First-principles data

We ran r2SCAN on Y3Ga4Si2 (#12) and found that its plasma frequency is 3.86 eV, its rms Fermi velocity is 6.89 ×10⁵ m/s, its resistivity times mean free path is 23.7 ×10⁻¹⁶ Ω m², its lowest plasma frequency is 3.32 eV, its highest plasma frequency is 4.13 eV and its resistivity times mean free path along best axis is 21.3 ×10⁻¹⁶ Ω m².